Q: What does r2SCAN with spin-orbit coupling give for cubic Tl₃TaS₄ (No. 217)?
A: The spin splitting at the bottom of the conduction band with the r2SCAN meta-GGA is 0.000 meV, the Rashba parameter at the conduction band minimum (r2SCAN) is 0.00 eV Å and the valley splitting energy at the top of the valence band with the r2SCAN meta-GGA is 0.000 meV.

Q: What does r2SCAN with spin-orbit coupling give for tetragonal Cu₂GaAlSe₄ (No. 82)?
A: The spin splitting at the bottom of the conduction band with the r2SCAN meta-GGA is 0.000 meV, the Rashba parameter at the conduction band minimum (r2SCAN) is 0.04 eV Å and the valley splitting energy at the top of the valence band with the r2SCAN meta-GGA is 0.000 meV.